Within DFT-PBEsol, rhombohedral CdZn5S6 (space group R3m, no. 160) is found to have a harmonic average of the effective mass of holes over crystal directions of 0.546 m0.

Within WC, rhombohedral Sc3In2N5 (space group R-3m, no. 166) is found to have a harmonic average of the effective mass of holes over crystal directions of 0.401 m0.

Ba2ZrPbO6 (space group Fm-3m) was studied in r2SCAN+rVV10 (remark: doubtful), where its harmonic average of the effective mass of holes over crystal directions equals 1.268 m0.

Within DFT-PBE, trigonal lanthanum yttrium oxide (space group P3m1, no. 156) (+1.5% (10-10) biaxial strain) (remark: doubtful) is found to have a harmonic average of the effective mass of holes over crystal directions of 1.194 m0.

Within DFT-PBE, triclinic In5Ga3O12 (space group P1, no. 1) (remark: doubtful) is found to have a harmonic average of the effective mass of holes over crystal directions of 3.106 m0.

Within PBE+D3(BJ), WSTe (space group R3m) is found to have a harmonic average of the effective mass of holes over crystal directions of 0.787 m0.

Within BLYP, CaSrSn2O6 (space group P4/mmm) (at 3 GPa) (remark: doubtful) is found to have a harmonic average of the effective mass of holes over crystal directions of 1.064 m0.

Within DFT-r2SCAN, Cd2Bi2S4IBr (space group Cm) (+2.4% biaxial strain in the (001) plane) is found to have a harmonic average of the effective mass of holes over crystal directions of 1.177 m0, a strain energy per atom of 5.708 meV atom⁻¹ and a mean in-plane normal stress in the tension-positive convention of 1.466 GPa.

Ba3SrZr2O8 (space group Amm2) (+3% uniaxial strain along [001], other dimensions held) was studied in DFT-PBEsol (remark: doubtful), where its harmonic average of the effective mass of holes over crystal directions equals 1.846 m0.

Within WC, monoclinic Mo4S7Se (space group Cm, no. 8) is found to have a harmonic average of the effective mass of holes over crystal directions of 0.746 m0.

Within rev-vdW-DF2, NiPSe3 (space group R3) (-0.75% biaxial strain in the (0001) plane) (remark: doubtful: the gap is so narrow that the bands may be inverted) is found to have a harmonic average of the effective mass of holes over crystal directions of 0.841 m0.

orthorhombic Zr3N2O3 (space group Cmc2_1, no. 36) (-2.25% (001) biaxial strain) was studied in AM05, where its harmonic average of the effective mass of holes over crystal directions equals 1.610 m0.

orthorhombic Ti2SnSiO8 (space group Pmmm, no. 47) (under 8 GPa) was studied in DFT-r2SCAN, where its harmonic average of the effective mass of holes over crystal directions equals 1.820 m0.

A sheet of In2SeS (+4% uniaxial strain in its plane, at right angles to a shortest lattice vector) was studied in DFT-PBEsol (remark: doubtful), where its harmonic average of the effective mass of holes over crystal directions equals 2.569 m0.

trigonal potassium aluminum molybdate (space group P-3m1, no. 164) (-1.2% (0001) biaxial strain) was studied in DFT-PBE (remark: doubtful), where its harmonic average of the effective mass of holes over crystal directions equals 2.630 m0.

Within rVV10, rhombohedral lithium metaarsenate (space group R3m, no. 160) is found to have a harmonic average of the effective mass of holes over crystal directions of 1.898 m0.

Within DFT-PBEsol, rhombohedral Be3CdS3Se (space group R3m, no. 160) is found to have a harmonic average of the effective mass of holes over crystal directions of 0.457 m0, a G_Hill of 40.81 GPa, an E_VRH of 104.3 GPa, a C11 of 132.3 GPa and a C12 of 43.88 GPa.

Within DFT-PBE, tetragonal LaLuAl2O6 (space group I-42m, no. 121) (-0.75% (001) biaxial strain) is found to have a harmonic average of the effective mass of holes over crystal directions of 0.987 m0, a strain energy per atom of 1.295 meV atom⁻¹ and a mean in-plane normal stress in the tension-positive convention of -2.378 GPa.

Within DFT-r2SCAN, trigonal WMo3S3Se5 (space group P3m1, no. 156) (+4.5% shear deformation between [0001] and [1-100]) is found to have a harmonic average of the effective mass of holes over crystal directions of 1.036 m0.

Ca3ZnF8 (space group Cmmm) was studied in DFT-PBE (remark: doubtful), where its harmonic average of the effective mass of holes over crystal directions equals 3.617 m0.

Within GFN1-xTB (tight binding), ZrSi5N8 (space group Pm) is found to have a harmonic average of the effective mass of holes over crystal directions of 2.101 m0, a G_Hill of 52.47 GPa, an E_VRH of 141.3 GPa, a Voigt-Reuss-Hill Poisson ratio ν_VRH of 0.346 and a longitudinal sound speed in the polycrystalline material of 8.111 km/s.

In the lab, CdTe (zincblende, F-43m) shows a hole mass of 0.66 m_e. wurtzite cadmium telluride was studied in rVV10, where its harmonic average of the effective mass of holes over crystal directions equals 0.106 m0.

tetragonal Zr2N2O (space group I4/mmm, no. 139) was studied in optB86b-vdW (remark: doubtful), where its harmonic average of the effective mass of holes over crystal directions equals 0.666 m0.

Within PBEsol+U, monoclinic Cu2InAlO4 (space group P2/m, no. 10) (remark: doubtful) is found to have a harmonic average of the effective mass of holes over crystal directions of 1.335 m0.

Within DFT-PBEsol, rhombohedral PbBi2SnO6 (space group R32, no. 155) is found to have a harmonic average of the effective mass of holes over crystal directions of 0.346 m0.

Within LDA+U, H4CaMgO4 (space group C2/m) is found to have a harmonic average of the effective mass of holes over crystal directions of 1.206 m0, a G_Hill of 34.59 GPa, an E_VRH of 87.07 GPa and a Voigt-Reuss-Hill Poisson ratio ν_VRH of 0.259.

monoclinic aluminum chloride (space group C2/m, no. 12) was studied in PBE+D3(BJ), where its harmonic average of the effective mass of holes over crystal directions equals 1.585 m0.

Within DFT-PBE, BaSrHfPbO6 (space group F-43m) is found to have a harmonic average of the effective mass of holes over crystal directions of 1.246 m0.

trigonal SnSiC2 (space group P3m1, no. 156) (P3m1-type order, 38% pairs of dissimilar atoms) was studied in DFT-PBEsol, where its harmonic average of the effective mass of holes over crystal directions equals 0.515 m0 and its total energy with respect to the P3m1 configuration with 25% unlike-atom pairs equals -7.030 meV atom⁻¹.

Within DFT-PBEsol, rhombohedral Al8P3As5 (space group R3m, no. 160) (-1% (0001) biaxial strain) is found to have a harmonic average of the effective mass of holes over crystal directions of 0.351 m0, a strain energy per atom of 2.422 meV atom⁻¹ and a mean in-plane normal stress in the tension-positive convention of -1.735 GPa.

cubic Sr3AsSb (space group Pm-3m, no. 221) was studied in revTPSS, where its harmonic average of the effective mass of holes over crystal directions equals 0.097 m0.

Within DFT-PBE, cubic Li8S3O (space group Pm-3m, no. 221) is found to have a harmonic average of the effective mass of holes over crystal directions of 0.790 m0.